Simulation summary

DFT-r2SCAN predicts that monoclinic Zr3CoNi4Si4 (space group Pm, monoclinic) has a density of states within about 0.4 eV of the Fermi level of 0.617 states/eV per atom.

rev-vdW-DF2 gives orthorhombic Sn2CdO3 (space group Cmme, orthorhombic) a density of states within about 0.4 eV of the Fermi level of 0.180 states/eV per atom.

DFT-r2SCAN gives monoclinic Sn3Si4C5Ge2 (space group Cm, monoclinic) (under an applied pressure of 4.5 GPa) a density of states within about 0.4 eV of the Fermi level of 0.138 states/eV per atom.

PBE+SOC gives rhombohedral indium metal (In) (space group R-3m, rhombohedral) (remark: doubtful) a density of states within about 0.4 eV of the Fermi level of 0.459 states/eV per atom.